DFT (r2SCAN) gives tetragonal AuPd<sub>2</sub>Ca (space group P4/mmm, no. 123) a r2SCAN resistivity of a square wire of width 8 nm at room temperature of 20.1 uOhm cm.